{"compound": "reaction Sc(N(CH3)2)2* + H* → Sc(N(CH3)2)* + HN(CH3)2* on Sc/Si-terminated ScSi(010) (axes c < a < b)", "method": "optB88-vdW//rev-vdW-DF2", "remark": "the same calculation in rev-vdW-DF2 missed its lab check; the saddle is only one stage's, and another may be higher; a lower minimum lies just before the saddle; DFT didn't follow the whole path", "ETS − EIS, with the reactants adsorbed separately as the initial state [eV]": 1.69}
{"compound": "surface step CCHCHCHO* + O* → CCHCHCO* + OH* on the (111) face of platinum", "method": "r2SCAN+rVV10//rev-vdW-DF2", "remark": "the same calculation in rev-vdW-DF2 missed its lab check", "ETS − EIS, with the reactants adsorbed separately as the initial state [eV]": 1.39}
{"compound": "surface step WO(C2H5)F3* + H* → WOF3* + C2H6* on the (110) face of tungsten", "method": "r2SCAN+rVV10//rev-vdW-DF2", "remark": "the same calculation in rev-vdW-DF2 missed its lab check", "ETS − EIS, with the reactants adsorbed separately as the initial state [eV]": 1.29}
{"compound": "Ir(100) surface step *Ir(acac)2 + *H → *Ir(acac) + *Hacac", "system": "Hacac: acetylacetone (enol), acac: acetylacetonate", "method": "rev-vdW-DF2", "remark": "this method missed its lab check; the saddle is only one stage's, and another may be higher; the barrier may be far too high, as the path may not begin at the reactant's lowest pose; DFT didn't follow the whole path; the saddle is mainly another motion than the bond's breaking", "ETS − EIS, with the reactants adsorbed separately as the initial state [eV]": 1.96}
{"compound": "reaction NH2* + O* → NH* + OH* on the Hf/N-terminated HfN(100) surface", "method": "rev-vdW-DF2", "remark": "this method missed its lab check", "ETS − EIS, with the reactants adsorbed separately as the initial state [eV]": 0.49}
{"compound": "HfI4* + SiCl3* → HfI3* + SiCl3I* over Si-terminated HfSi(210), with the axes ordered b < c < a", "method": "r2SCAN+rVV10//rev-vdW-DF2", "remark": "the same calculation in rev-vdW-DF2 missed its lab check; close to its periodic image, so may depend on the cell's size; the barrier may be too low, as DFT didn't follow the whole path; a much lower path may exist", "ETS − EIS, with the reactants adsorbed separately as the initial state [eV]": 1.80}
{"compound": "surface step CH3OH* + Cl* → CH3O* + HCl* on the (100) face of rhodium", "method": "r2SCAN+rVV10//rev-vdW-DF2", "remark": "the same calculation in rev-vdW-DF2 missed its lab check; freeing the products takes more than this barrier; the path's real top is probably higher; only an estimate, as no saddle converged; a reactant or product has no intact minimum", "ETS − EIS, with the reactants adsorbed separately as the initial state [eV]": 1.60}
{"compound": "reaction TiF4* + Si* → TiF3* + SiF* on Si/Ti-terminated C54-TiSi2(131) (axes a < b < c)", "method": "rev-vdW-DF2", "remark": "this method missed its lab check", "ETS − EIS, with the reactants adsorbed separately as the initial state [eV]": 0.97}